DFT results

| Compound | Symmetry | System | Method | Remark | Result |
|---|---|---|---|---|---|
| alpha-trisilicon tetranitride | - | neutral N vacancy (VN) (site 1 of 4), 28-atom cell | DFT (PBEsol) | - | net spin moment of the cell 1 μB; largest spin moment on one atom 0.089 μB |
| TlInTe5 | I-4 | neutral Te vacancy (VTe) (4-fold site), 28-atom cell | HSEsol | doubtful | net spin moment of the cell 0.000 μB |
| K4ZnAs2 | R-3m | neutral K vacancy (VK) (9-fold site), 28-atom cell | DFT (PBE) | - | net spin moment of the cell 1 μB; largest spin moment on one atom 0.058 μB |
| GaAlAs2 | P3m1 | neutral Al-on-As antisite (AlAs) (next to 3 Al and 1 Ga), under -0.8% of biaxial strain in the (0001) plane, 36-atom cell | PBE+D3 | - | net spin moment of the cell 0.088 μB; largest spin moment on one atom 0.007 μB |
| ZnCr2S4 (zinc thiochromite) | I41/amd | substitutional P on the S site (PS), 1 in 16 | r2SCAN meta-GGA | - | net spin moment of the cell 23 μB; largest spin moment on one atom 2.771 μB |
| MoWO6 | P4mm | substitutional N on the O site (NO) (next to 1 W), 1 in 24 | PW91 | - | net spin moment of the cell 0.999 μB; largest spin moment on one atom 0.374 μB |
| Sc2Ge2Te5 | P-3m1 | neutral Te-on-Sc antisite (TeSc), 36-atom cell | DFT-LDA | doubtful | net spin moment of the cell 0.164 μB; largest spin moment on one atom 0.057 μB |
| hausmannite (manganomanganic oxide) | - | substitutional Cd on the Mn site (CdMn) (site 1 of 2), 1 in 12 | DFT (PBE) | not the ground state | net spin moment of the cell 47 μB; largest spin moment on one atom 3.770 μB |
| SnGeSe4 | I-4 | substitutional Al on the Sn site (AlSn), 12.5% Al | PBE+D3 | doubtful | net spin moment of the cell 0.000 μB; largest spin moment on one atom 0.000 μB |
| InGaSSe | P3m1 | substitutional Cl on the S site (ClS) (next to 3 In), 1 in 8 | PBE+D3(BJ) | doubtful: the moment doesn't fit the electron count, so bands are partly filled on this k-mesh | net spin moment of the cell 0.555 μB; largest spin moment on one atom 0.039 μB |
| Zn2SnGeO6 | R3 | substitutional Al on the Ge site (AlGe), 1 in 4 | DFT (PBEsol) | doubtful | net spin moment of the cell 0.364 μB; largest spin moment on one atom 0.022 μB |
| Ge3N4 (trigermanium tetranitride) | I-43d | neutral N vacancy (VN), 28-atom cell | HSE06 hybrid DFT | doubtful | net spin moment of the cell 0.254 μB; largest spin moment on one atom 0.032 μB |